Computed values

Task: estimate the DFT-r2SCAN result for monoclinic CuBSe2 (No. 12).
Answer: magnitude of the B quadrupole coupling constant 2.12 MHz and highest nuclear quadrupole resonance frequency of boron 1.06 MHz

Task: estimate the DFT-r2SCAN result for La3Ga4Cl (I4/mcm).
Answer: magnitude of the Cl quadrupole coupling constant 3.10 MHz and highest nuclear quadrupole resonance frequency of chlorine 1.55 MHz

Task: estimate the r2SCAN+rVV10 result for trigonal BaUNpS6 (No. 163).
Answer: magnitude of the S quadrupole coupling constant 1.58 MHz and highest nuclear quadrupole resonance frequency of sulfur 0.888 MHz

Task: estimate the DFT-r2SCAN result for tetragonal CaCuO2 (No. 123).
Answer: magnitude of the Cu quadrupole coupling constant 2.21 MHz, highest nuclear quadrupole resonance frequency of copper 1.10 MHz, zz component of the O electric-field-gradient tensor in its principal axis system 11.6 ×10²¹ V/m², quadrupole asymmetry parameter for oxygen 0.39, magnitude of the O quadrupole coupling constant 7.20 MHz and highest nuclear quadrupole resonance frequency of oxygen 2.10 MHz

Task: estimate the DFT-r2SCAN result for KGaCr2O8 (C2/m).
Answer: magnitude of the Ga quadrupole coupling constant 3.72 MHz, highest nuclear quadrupole resonance frequency of gallium 1.89 MHz, zz component of the Cr electric-field-gradient tensor in its principal axis system 1.04 ×10²¹ V/m², quadrupole asymmetry parameter for chromium 0.29, magnitude of the Cr quadrupole coupling constant 3.78 MHz and highest nuclear quadrupole resonance frequency of chromium 1.91 MHz

Q: What does r2SCAN+U give for Ba2BiCoO6 (I4/mmm)?
A: The magnitude of the Bi quadrupole coupling constant is 281 MHz, the highest nuclear quadrupole resonance frequency of bismuth is 46.9 MHz, the zz component of the Co electric-field-gradient tensor in its principal axis system is 9.84 ×10²¹ V/m², the quadrupole asymmetry parameter for cobalt is 0.00, the magnitude of the Co quadrupole coupling constant is 100 MHz and the highest nuclear quadrupole resonance frequency of cobalt is 21.4 MHz.

Q: What does r2SCAN+rVV10 give for hexagonal LaHICl (No. 186)?
A: The magnitude of the H quadrupole coupling constant is 0.026 MHz, the highest nuclear quadrupole resonance frequency of hydrogen is 0.019 MHz, the zz component of the I electric-field-gradient tensor in its principal axis system is 6.59 ×10²¹ V/m², the quadrupole asymmetry parameter for iodine is 0.00, the magnitude of the I quadrupole coupling constant is 110 MHz and the highest nuclear quadrupole resonance frequency of iodine is 32.9 MHz.

Q: What does DFT-r2SCAN give for orthorhombic Mg2MoGa3 (No. 63)?
A: The magnitude of the Mo quadrupole coupling constant is 0.741 MHz and the highest nuclear quadrupole resonance frequency of molybdenum is 0.196 MHz.

Task: estimate the DFT-r2SCAN result for tetragonal Gd2Cu2O2SeS (No. 99).
Answer: magnitude of the O quadrupole coupling constant 0.590 MHz, highest nuclear quadrupole resonance frequency of oxygen 0.175 MHz, zz component of the Se electric-field-gradient tensor in its principal axis system 4.28 ×10²¹ V/m², quadrupole asymmetry parameter for selenium 0.00, zz component of the S electric-field-gradient tensor in its principal axis system -1.96 ×10²¹ V/m² and quadrupole asymmetry parameter for sulfur 0.00

Task: estimate the DFT-r2SCAN result for monoclinic Sr2Co2Ge2N (No. 12).
Answer: magnitude of the Co quadrupole coupling constant 36.7 MHz, highest nuclear quadrupole resonance frequency of cobalt 7.04 MHz, zz component of the Ge electric-field-gradient tensor in its principal axis system 8.40 ×10²¹ V/m², quadrupole asymmetry parameter for germanium 0.19, magnitude of the Ge quadrupole coupling constant 39.8 MHz and highest nuclear quadrupole resonance frequency of germanium 6.62 MHz

Q: What does r2SCAN+rVV10 give for orthorhombic Ba2GdInS5 (No. 36)?
A: The magnitude of the In quadrupole coupling constant is 217 MHz and the highest nuclear quadrupole resonance frequency of indium is 34.3 MHz.

Q: What does DFT-r2SCAN give for tetragonal MgCu4Zn8 (No. 87)?
A: The magnitude of the Cu quadrupole coupling constant is 5.78 MHz and the highest nuclear quadrupole resonance frequency of copper is 3.12 MHz.

Q: What does r2SCAN+rVV10 give for monoclinic AlSbTe3 (No. 11)?
A: The magnitude of the Sb quadrupole coupling constant is 65.0 MHz and the highest nuclear quadrupole resonance frequency of antimony is 19.3 MHz.

Task: estimate the DFT-r2SCAN result for SrNiAs2 (Cmcm).
Answer: magnitude of the Ni quadrupole coupling constant 7.09 MHz and highest nuclear quadrupole resonance frequency of nickel 3.56 MHz

Q: What does DFT-r2SCAN give for CrPd9In2 (P4/mmm)?
A: The magnitude of the In quadrupole coupling constant is 4.91 MHz and the highest nuclear quadrupole resonance frequency of indium is 0.818 MHz.

Task: estimate the DFT-r2SCAN result for tetragonal Hf2TiNbO (No. 123).
Answer: magnitude of the Ti quadrupole coupling constant 7.37 MHz, highest nuclear quadrupole resonance frequency of titanium 1.58 MHz, zz component of the Nb electric-field-gradient tensor in its principal axis system 0.92 ×10²¹ V/m², quadrupole asymmetry parameter for niobium 0.00, magnitude of the Nb quadrupole coupling constant 7.15 MHz and highest nuclear quadrupole resonance frequency of niobium 1.19 MHz